Calculations on CH2CCHCCH* dissociation to CHCCHCCH* + H* at the (110) surface of molybdenum with harmonic transition-state theory on r²SCAN+rVV10//rev-vdW-DF2 (remark: the same calculation in rev-vdW-DF2 missed its lab check on barriers) yield a log10 of the forward rate constant in s⁻¹ (200 °C) of 11.9, a log10 of the forward rate constant in s⁻¹ (300 °C) of 12.2, a log10 of the forward rate constant in s⁻¹ (400 °C) of 12.4, a log10 of the backward rate constant in s⁻¹ (300 °C, per site at unit coverages) of 4.6 and a log10 of the reaction probability per collision from the gas (300 °C) of 0.0.

Calculations on the reaction RuCp2* → Ru(Cp)* + (Cp)* on Ru(0001) precovered with 3.8 NH per nm² (slab area 1.59 × 10⁻¹⁴ cm² per cell) with harmonic transition-state theory on optB88-vdW//rev-vdW-DF2 (remark: the same calculation in rev-vdW-DF2 missed its lab check on clean surfaces' barriers; the saddle is mainly another motion than the bond's breaking; may be too fast, as any rise to the separated fragments isn't counted) yield a log10 of the forward rate constant in s⁻¹ (200 °C) of -2.8, a log10 of the forward rate constant in s⁻¹ (300 °C) of -0.1, a log10 of the forward rate constant in s⁻¹ (400 °C) of 1.9 and a log10 of the reaction probability per collision from the gas (300 °C, if the layer doesn't block it) of -9.2.